Simulation summary

crystal  symmetry  functional  remark  ΔEf [eV atom⁻¹]  experiment
Ba2SrTi3O9  Cmmm  revPBE  doubtful: it includes the strain energy of another functional's geometry  -2.87  -
GeH4  Cmcm, orthorhombic  LDA  -  0.14  -
CuTiN2  P63/mmc  GGA-PBE  doubtful: it includes the strain energy of another functional's geometry  -0.20  -
Sn2CSi2  R3m, rhombohedral  SevenNet-0 (machine-learned potential)  -  0.63  -
Li2IrO3 (lithium iridium oxide)  C2/m, monoclinic  GGA-PBE  -  -1.14  -
NaCsNbSe2 (sodium cesium niobium selenide)  P3m1, trigonal  r²SCAN  doubtful: it includes the strain energy of another functional's geometry  -0.73  -
Rb4Sb3Br3  Cm, monoclinic  GGA-PBEsol  -  -0.95  -
C14 W2Co3Si  -  GGA-PBE  -  -0.29  -
Sb2SeTe2  R3m, rhombohedral  LDA  doubtful: it includes the strain energy of another functional's geometry  -0.15  -
MoSnSi (molybdenum tin silicide)  P3_212, trigonal  MACE-MPA-0 (machine-learned potential)  -  0.07  -
MgZrAgTl intermetallic  F-43m, cubic  r²SCAN  -  -0.06  -
Mn6IrNi  P-6m2  PW91  -  -0.13  -
AlB3N3P  P3m1, trigonal  r2SCAN+rVV10  doubtful: it includes the strain energy of another functional's geometry  -0.87  -
Lu6Co2Al intermetallic  Immm, orthorhombic  GGA-PBE  -  -0.30  -
TiPN3  Amm2, orthorhombic  LDA  -  -1.32  -
WMoSSe3  P3m1, trigonal  MACE-MPA-0 (machine-learned potential)  doubtful: it includes the strain energy of another functional's geometry  -0.63  -
ordered In0.75Ga0.25P  Cm, monoclinic  GGA-PBE  -  -0.26  -
MgHg4SSe4  Imm2, orthorhombic  GGA-PBEsol  -  -0.41  -
ZnRhCrO4 (zinc rhodium chromium oxide)  P4_322, tetragonal  PBE+U  -  -1.81  -
Hg2TeSe  Fmmm  GGA-PBE  -  0.08  -
defect chalcopyrite CdGa2Se4  I-4, tetragonal  LDA  -  -0.59  -
ordered Ta0.5Nb0.5C  P-6, hexagonal  GGA-PBE  -  -0.14  -
CoNiGe (cobalt nickel germanide)  P3m1, trigonal  PET-OMat-S (machine-learned potential)  -  -0.19  -
CdTiO3 (cadmium titanium oxide)  R32, rhombohedral  SevenNet-l3i5 (machine-learned potential)  -  -2.19  CdTiO3 (α): formation enthalpy = -294.42 kcal/mol, or -2.5535 eV/atom (298 K)